Computed values

- Ge, Fe_i, at the measured lattice, charge +1, spin 3/2, about C3v symmetry, nucleus: Ge with 4 Ge at 2.44 to 2.49 Å and 1 Fe at 2.92 Å, 2.92 Å from the atom with the most spin, mean of 3 alike: r2SCAN on HSE06 geometries integrated spin magnetization in the atom's Voronoi volume -0.021 electrons
- ordered Hf0.5Zr0.5O2 (space group Pc), Co_Hf, polar orthorhombic phase, Hf and Zr in alternate (001) planes, charge -3, spin 1, about C1 symmetry, nucleus: Hf with 8 O at 2.03 to 2.88 Å, 4.7 Å from the atom with the most spin: HSE06 hybrid DFT integrated spin magnetization in the atom's Voronoi volume 0.000 electrons
- monoclinic HfO2 (space group P21/c), Nb on Hf's site next to Sn on Hf's site, charge -2, spin 1/2, about C1 symmetry, nucleus: Hf with 7 O at 2.04 to 2.25 Å, 3.54 Å from the atom with the most spin: DD-PBE0 on HSE06 geometries integrated spin magnetization in the atom's Voronoi volume 0.002 electrons
- 4H-CSi, S_C–Vac_C pair, 4H polytype, charge +1, spin 1/2, on the hexagonal site of C and the quasi-cubic site of C, about Cs symmetry, nucleus: Si with 3 C at 1.88 to 1.91 Å, with the most spin, mean of 2 alike: DD-PBE0 on HSE06 geometries integrated spin magnetization in the atom's Voronoi volume 0.217 electrons
- alpha-Al2O3 (space group R-3c), Ir_Al, charge -1, spin 1/2, about C1 symmetry, nucleus: Ir with 6 O at 2.04 to 2.27 Å, part of the defect and with the most spin: PBEsol on HSE06 geometries integrated spin magnetization in the atom's Voronoi volume 0.674 electrons
- AsGa, As_Ga–Ga_As pair, charge -1, spin 1/2, about C3v symmetry, nucleus: Ga with 1 Ga at 2.39 Å and 3 As at 2.47 to 2.50 Å, 4.63 Å from the atom with the most spin, mean of 3 alike: HSE06 hybrid DFT (remark: this charge is never the stable one) integrated spin magnetization in the atom's Voronoi volume 0.003 electrons, net s-electron spin within the atom's projector augmented-wave sphere -0.001 electrons, d-projected spin magnetization within the atom's PAW sphere 0.001 electrons
- C (space group Fd-3m), Be_C–N_C pair, charge 0, spin 1/2, about Cs symmetry, nucleus: C with 4 C at 1.53 to 1.55 Å, 2.41 Å from the atom with the most spin: r2SCAN on HSE06 geometries integrated spin magnetization in the atom's Voronoi volume 0.033 electrons
- HfO4Si (space group I4_1/amd), B_Si–P_Si pair, charge -1, spin 1/2, about C1 symmetry, nucleus: Hf with 8 O at 2.11 to 2.27 Å, 3.48 Å from the atom with the most spin: HSE06 hybrid DFT (remark: this charge is never the stable one) integrated spin magnetization in the atom's Voronoi volume 0.007 electrons, d-projected spin magnetization within the atom's PAW sphere 0.007 electrons
- β-N4Si3 (space group P6_3/m), Tc_Si, charge +2, spin 1/2, about Cs symmetry, nucleus: Si with 4 N at 1.71 to 1.79 Å, 3.16 Å from the atom with the most spin: HSE06 hybrid DFT integrated spin magnetization in the atom's Voronoi volume 0.005 electrons, net s-electron spin within the atom's projector augmented-wave sphere 0.001 electrons, p-projected spin magnetization within the atom's PAW sphere 0.004 electrons, d-projected spin magnetization within the atom's PAW sphere 0.001 electrons
- MgO, Re_Mg, charge +2, spin 3/2, about Oh symmetry, nucleus: Re with 6 O at 2.04 Å, part of the defect and with the most spin: PBEsol on HSE06 geometries integrated spin magnetization in the atom's Voronoi volume 2.086 electrons
- β-Ga2O3 (space group C2/m), Rh on Ga's site, charge +1, spin 1/2, on the Ga site with 6 O at a mean 2.00 Å, about Cs symmetry, nucleus: Ga with 4 O at 1.82 to 1.88 Å, 3.36 Å from the atom with the most spin, mean of 2 alike: HSE06 hybrid DFT integrated spin magnetization in the atom's Voronoi volume -0.001 electrons, net s-electron spin within the atom's projector augmented-wave sphere -0.001 electrons, p-projected spin magnetization within the atom's PAW sphere -0.002 electrons, d-projected spin magnetization within the atom's PAW sphere 0.001 electrons
- cassiterite (O2Sn), Ca_Sn, charge +1, spin 3/2, about Cs symmetry, nucleus: Sn with 6 O at 2.00 to 2.11 Å, 2.09 Å from the atom with the most spin: PBEsol on HSE06 geometries (remark: the ground state is unsure; not a gapped ground state in this method) integrated spin magnetization in the atom's Voronoi volume -0.011 electrons
- monoclinic O2Zr, Pd_Zr, charge -3, spin 1/2, about C1 symmetry, nucleus: Pd with 4 O at 2.09 to 2.26 Å, part of the defect and with the most spin: r2SCAN on HSE06 geometries integrated spin magnetization in the atom's Voronoi volume 0.727 electrons
- rutile TiO2 (space group P42/mnm), Pt on Ti's site, charge -1, spin 1/2, about D2h symmetry, nucleus: Ti with 6 O at 1.91 to 2.01 Å, 2.95 Å from the atom with the most spin, mean of 2 alike: HSE06 hybrid DFT integrated spin magnetization in the atom's Voronoi volume 0.024 electrons, d-projected spin magnetization within the atom's PAW sphere 0.024 electrons
- Si, Au_Si–In_Si pair, charge 0, spin 1, about C3v symmetry, nucleus: Si with 3 Si at 2.34 to 2.36 Å and 1 Au at 2.40 Å, 2.4 Å from the atom with the most spin, mean of 3 alike: DD-PBE0 on HSE06 geometries (remark: the ground state is unsure) integrated spin magnetization in the atom's Voronoi volume 0.220 electrons
- A-type La2O3, Sc_La, charge -1, spin 1/2, about Cs symmetry, nucleus: La with 7 O at 2.33 to 2.77 Å, 6.73 Å from the atom with the most spin, mean of 2 alike: PBEsol on HSE06 geometries (remark: the cell is far too small for this state) integrated spin magnetization in the atom's Voronoi volume 0.007 electrons